Simulation summary

| Compound | System | Theory | Remark | log10(k_rev/s⁻¹) with zero-point energy correction at 125 °C | log10(k_rev/s⁻¹) with zero-point energy correction at 400 °C |
|---|---|---|---|---|---|
| near-interface In-O bond (regular, non-defective) in the Al2O3/In0.5Ga0.5As(001) stack with the cation-terminated substrate | 0.5 Å into the amorphous Al2O3 from interface 1, the upper cation-terminated (001) face of In0.5Ga0.5As against Al2O3, total charge 0, reaction: among the atoms of In-O + HF, a step that breaks In-O and F-H and forms O-H | r²SCAN + transition-state theory with a kT/h prefactor | one path at one site in one model; a more direct path may be much lower; not checked against measurements | -0.4 | 5.3 |
| Si₂Ge≡Si• centre near the HfO2/SiO2/Si0.75Ge0.25(001) interface, Si0.75Ge0.25 pseudomorphically strained to Si | 0.4 Å into the Si0.75Ge0.25 from interface 1, the upper (001) face of Si0.75Ge0.25 against SiO2, total charge 0, reaction: Si-H + H2O → Si-OH + H2 | r²SCAN+rVV10 + transition-state theory with a kT/h prefactor | one path at one site in one model; more than one step, with one saddle converged; the products have a lower arrangement; not checked against measurements | -5.1 | 2.5 |
| Si dangling-bond defect of the Si_2O≡Si type near the interface of Al2O3 on Si(001) | 0.6 Å into the Si from interface 1, the upper (001) face of Si against Al2O3, total charge 0, reaction: Si-H + NH3 → Si-NH2 + H2 | RPBE + transition-state theory with a kT/h prefactor | one path at one site in one model; the bonds that change differ from those named; the products have a lower arrangement; not checked against measurements | 6.4 | 9.3 |
| missing O atom near the interface of amorphous Al2O3 with amorphous SiO2 | 0.5 Å into the amorphous SiO2 from interface 1, total charge +2, reaction: H in the O vacancy + H on a nearby anion → the vacancy + H2 | HSE06 + transition-state theory with a kT/h prefactor | one path at one site in one model; an end point may not be fully relaxed; the products have a lower arrangement; not checked against measurements | 8.8 | 10.7 |
| Ga dangling bond (two Sb and one O neighbours) near the interface of Al2O3 on Ga-terminated GaSb(001) | 0.2 Å into the GaSb from interface 1, the upper cation-terminated (001) face of GaSb against Al2O3, total charge 0, reaction: Ga• + H2O → Ga-OH + H | HSE06 + transition-state theory with a kT/h prefactor | one path at one site in one model; the released atom ends up bonded, not free; more than one step, with one saddle converged; the products have a lower arrangement; not checked against measurements | 2.1 | 6.8 |
| threefold-coordinated Si atom with one dangling bond and three O neighbours, near the interface between SiO2 and Si(001) | 3.1 Å into the amorphous SiO2 from interface 1, total charge 0, reaction: Si• + H2O → Si-OH + H | r²SCAN + transition-state theory with a kT/h prefactor | one path at one site in one model; the bonds that change differ from those named; the released atom ends up bonded, not free; not checked against measurements | -4.9 | 2.6 |
| near-interface Ge dangling bond backed by three Ge, GeO2 on Ge(001) | 1.5 Å into the Ge from interface 2, total charge 0, reaction: Ge-H + HF → Ge-F + H2 | RPBE + transition-state theory with a kT/h prefactor | one path at one site in one model; not checked against measurements | -6.2 | 1.8 |
| threefold-coordinated Si atom with one dangling bond and three O neighbours, near the interface between SiO2 and Si0.5Ge0.5(001) strained to the Si lattice | 3.6 Å into the amorphous SiO2 from interface 2, total charge 0, reaction: Si-Cl + H2O → Si-OH + HCl | r²SCAN+rVV10 + transition-state theory with a kT/h prefactor | one path at one site in one model; not checked against measurements | -4.9 | 2.6 |